We ran r²SCAN on a (001)-oriented CaY3In2 surface (Pmma, #51) (2 Ca termination above YIn) and found that its work function is 2.86 eV.
When a (101)-oriented LuTiSi surface (P4/nmm, #129) (Ti termination above 2 Si) is calculated with r²SCAN, the work function is 3.60 eV.
We ran r²SCAN with HSE06 band edges on the silicon self-interstitial in BaSiN2 (Cmce, #64) (remark: further charges may be stable) and found that its zero phonon line (hole capture at charge 0) is 2.58 eV, its relaxation energy (hole capture at charge 0) is 0.56 eV, its emission peak if radiative (hole capture at charge 0) is 2.02 eV and its emission width at 300 K (hole capture at charge 0) is 0.49 eV.
When a (131)-oriented Sc6PS5 surface (C2/m, #12) (Sc6PS5 termination above Sc6PS5) is calculated with r²SCAN, the outer atoms move out from slab middle (S) is 0.11 Å and the outer atoms move out from slab middle (P) is 0.20 Å.
We ran r²SCAN on a neutral nitrogen-site vacancy in Y5ScN6 (C2/m, #12) (site 8j at 0.24 0.34 0.75, N-rich) and found that its formation energy is 2.83 eV.
When an antimony substitutional on germanium in wurtzstannite Cu2HgGeS4 (in the growth that favours it most) is calculated with r²SCAN with HSE06 band edges, the formation energy with Fermi level in mid gap is 1.14 eV.
We ran r²SCAN on antimony hopping between interstitial positions in corundum Al2O3 (q=-1) (remark: In r2SCAN a form with the displaced host atom further from the guest, or the host further rearranged, lies up to 0.2 eV below the lowest compact form) and found that its migration barrier (in all three dimensions) is 1.07 eV.
When the (112) surface of Ca5Ge3 (I4/mcm) (ending in 2 Ca over Ca and, on the other side, ending in Ca over 2 Ca) is calculated with r²SCAN, the mean surface energy is 0.79 J/m² and the mean tensile surface stress averaged over directions is 0.9 N/m.